Computed values

[HISS] orthorhombic Pt2PdGe (No. 69), Fe_Pt (13-fold site), substitution level 1/16: electronic DOS in a window of about ±0.4 eV centered on the Fermi energy = 0.236 states/eV per atom, spin polarization P close to the Fermi level = -10.86 %, net magnetic moment of the simulation cell (spin only) = 3.424 μ_B, largest local magnetic moment (spin contribution) = 3.510 μ_B